1. BaCuPuO5 in C2/c: r²SCAN+U Ba-site V_zz 18.9 ×10²¹ V/m², Ba quadrupolar asymmetry parameter η_Q 0.22, size of the Ba NMR quadrupolar coupling C_Q 108 MHz, highest nuclear quadrupole resonance frequency of barium 54.4 MHz, Cu-site V_zz -13.6 ×10²¹ V/m², Cu quadrupolar asymmetry parameter η_Q 0.02
2. Ag2ZrTeO6 in Fm-3m: r2SCAN Ag-site V_zz 0.00 ×10²¹ V/m², Zr-site V_zz 0.00 ×10²¹ V/m², Te-site V_zz 0.00 ×10²¹ V/m², O-site V_zz 10.3 ×10²¹ V/m², O quadrupolar asymmetry parameter η_Q 0.00, size of the O NMR quadrupolar coupling C_Q 6.38 MHz
3. Br12RhTb7 in R-3, #148: r²SCAN+rVV10 Rh-site V_zz 1.13 ×10²¹ V/m², Rh quadrupolar asymmetry parameter η_Q 0.00
4. Au2Y4Zn in R-3m, #166: r2SCAN Zn-site V_zz 0.29 ×10²¹ V/m², Zn quadrupolar asymmetry parameter η_Q 0.00, size of the Zn NMR quadrupolar coupling C_Q 0.854 MHz, highest nuclear quadrupole resonance frequency of zinc 0.256 MHz
5. TiFeGa2 in P4/mmm: r2SCAN Ga-site V_zz -7.08 ×10²¹ V/m², Ga quadrupolar asymmetry parameter η_Q 0.81, size of the Ga NMR quadrupolar coupling C_Q 29.3 MHz, highest nuclear quadrupole resonance frequency of gallium 16.2 MHz
6. Ag7Mg2Zn2 in Imm2, #44: r2SCAN Mg-site V_zz -1.02 ×10²¹ V/m², Mg quadrupolar asymmetry parameter η_Q 0.89, size of the Mg NMR quadrupolar coupling C_Q 4.88 MHz, highest nuclear quadrupole resonance frequency of magnesium 1.32 MHz
7. Sc5Ni2Sb in I4/mcm: r2SCAN Ni-site V_zz 3.36 ×10²¹ V/m², Ni quadrupolar asymmetry parameter η_Q 0.67, size of the Ni NMR quadrupolar coupling C_Q 13.2 MHz, highest nuclear quadrupole resonance frequency of nickel 7.07 MHz, Sb-site V_zz 1.15 ×10²¹ V/m², Sb quadrupolar asymmetry parameter η_Q 0.00
8. Ge2K2O7Pb2 in P-3, #147: r2SCAN Ge-site V_zz 9.50 ×10²¹ V/m², Ge quadrupolar asymmetry parameter η_Q 0.00, size of the Ge NMR quadrupolar coupling C_Q 45.0 MHz, highest nuclear quadrupole resonance frequency of germanium 7.50 MHz
9. Al3GaLa in I4mm, #107: r2SCAN La-site V_zz 4.24 ×10²¹ V/m², La quadrupolar asymmetry parameter η_Q 0.00, size of the La NMR quadrupolar coupling C_Q 21.1 MHz, highest nuclear quadrupole resonance frequency of lanthanum 4.52 MHz, Ga-site V_zz 1.41 ×10²¹ V/m², Ga quadrupolar asymmetry parameter η_Q 0.00
10. Cu6ZnFe2Sn3S12 in I-4: r2SCAN Zn-site V_zz -0.31 ×10²¹ V/m², Zn quadrupolar asymmetry parameter η_Q 0.00, size of the Zn NMR quadrupolar coupling C_Q 0.900 MHz, highest nuclear quadrupole resonance frequency of zinc 0.270 MHz, Fe-site V_zz 13.6 ×10²¹ V/m², Fe quadrupolar asymmetry parameter η_Q 0.05
11. Ag6Ga2Mg3 in C2/m, #12: r2SCAN Ga-site V_zz 5.59 ×10²¹ V/m², Ga quadrupolar asymmetry parameter η_Q 0.41, size of the Ga NMR quadrupolar coupling C_Q 23.1 MHz, highest nuclear quadrupole resonance frequency of gallium 11.9 MHz
12. ilmenite-type TlSbO3 in R-3: r²SCAN+rVV10 O-site V_zz -8.93 ×10²¹ V/m², O quadrupolar asymmetry parameter η_Q 0.77, size of the O NMR quadrupolar coupling C_Q 5.53 MHz, highest nuclear quadrupole resonance frequency of oxygen 1.52 MHz
13. Pd7Sn2Y in I4/mmm, #139: r2SCAN Y-site V_zz -1.16 ×10²¹ V/m², Y quadrupolar asymmetry parameter η_Q 0.00, Sn-site V_zz -6.99 ×10²¹ V/m², Sn quadrupolar asymmetry parameter η_Q 0.00
14. PdZn2Zr in Cmcm, #63: r2SCAN Zr-site V_zz 3.31 ×10²¹ V/m², Zr quadrupolar asymmetry parameter η_Q 0.30, size of the Zr NMR quadrupolar coupling C_Q 14.1 MHz, highest nuclear quadrupole resonance frequency of zirconium 4.16 MHz, Pd-site V_zz 6.34 ×10²¹ V/m², Pd quadrupolar asymmetry parameter η_Q 0.68
15. CuIrLa2 in P2_1/m, #11: r2SCAN Cu-site V_zz 4.73 ×10²¹ V/m², Cu quadrupolar asymmetry parameter η_Q 0.50, size of the Cu NMR quadrupolar coupling C_Q 25.2 MHz, highest nuclear quadrupole resonance frequency of copper 13.1 MHz
16. CFe4Ga2Mn2 in P4/mmm, #123: r2SCAN Mn-site V_zz -8.45 ×10²¹ V/m², Mn quadrupolar asymmetry parameter η_Q 0.14, size of the Mn NMR quadrupolar coupling C_Q 67.4 MHz, highest nuclear quadrupole resonance frequency of manganese 20.1 MHz, Ga-site V_zz 0.68 ×10²¹ V/m², Ga quadrupolar asymmetry parameter η_Q 0.00
17. orthorhombic palladium disulfide: r²SCAN+rVV10 S-site V_zz 18.3 ×10²¹ V/m², S quadrupolar asymmetry parameter η_Q 0.53, size of the S NMR quadrupolar coupling C_Q 30.8 MHz, highest nuclear quadrupole resonance frequency of sulfur 16.1 MHz
18. CFN2V in Cmcm, #63: r²SCAN+rVV10 V-site V_zz -5.64 ×10²¹ V/m², V quadrupolar asymmetry parameter η_Q 0.03, size of the V NMR quadrupolar coupling C_Q 7.10 MHz, highest nuclear quadrupole resonance frequency of vanadium 1.52 MHz, C-site V_zz -3.97 ×10²¹ V/m², C quadrupolar asymmetry parameter η_Q 0.46
19. AgMgZn4 in F-43m, #216: r2SCAN Mg-site V_zz 0.00 ×10²¹ V/m², Ag-site V_zz 0.00 ×10²¹ V/m², Zn-site V_zz -2.83 ×10²¹ V/m², Zn quadrupolar asymmetry parameter η_Q 0.00, size of the Zn NMR quadrupolar coupling C_Q 8.34 MHz, highest nuclear quadrupole resonance frequency of zinc 2.50 MHz
20. As2Hf3Ni4Sb2 in I-42m, #121: r2SCAN Ni-site V_zz -2.53 ×10²¹ V/m², Ni quadrupolar asymmetry parameter η_Q 0.35, size of the Ni NMR quadrupolar coupling C_Q 9.89 MHz, highest nuclear quadrupole resonance frequency of nickel 5.05 MHz, Sb-site V_zz -9.80 ×10²¹ V/m², Sb quadrupolar asymmetry parameter η_Q 0.55
21. AgS8Zr4 in F-43m, #216: r2SCAN Ag-site V_zz 0.00 ×10²¹ V/m², Zr-site V_zz 0.57 ×10²¹ V/m², Zr quadrupolar asymmetry parameter η_Q 0.00, size of the Zr NMR quadrupolar coupling C_Q 2.41 MHz, highest nuclear quadrupole resonance frequency of zirconium 0.722 MHz
22. AsBiY2 in P6_3/mmc, #194: r²SCAN+rVV10 As-site V_zz -0.40 ×10²¹ V/m², As quadrupolar asymmetry parameter η_Q 0.00, size of the As NMR quadrupolar coupling C_Q 2.97 MHz, highest nuclear quadrupole resonance frequency of arsenic 1.49 MHz
23. BiIrO4 in P2_1/c, #14: r2SCAN Bi-site V_zz 16.2 ×10²¹ V/m², Bi quadrupolar asymmetry parameter η_Q 0.80, size of the Bi NMR quadrupolar coupling C_Q 165 MHz, highest nuclear quadrupole resonance frequency of bismuth 26.1 MHz
24. Ag2GaSnSr in Imm2, #44: r2SCAN Sr-site V_zz -2.39 ×10²¹ V/m², Sr quadrupolar asymmetry parameter η_Q 0.80, size of the Sr NMR quadrupolar coupling C_Q 17.6 MHz, highest nuclear quadrupole resonance frequency of strontium 2.77 MHz, Ga-site V_zz 1.14 ×10²¹ V/m², Ga quadrupolar asymmetry parameter η_Q 0.82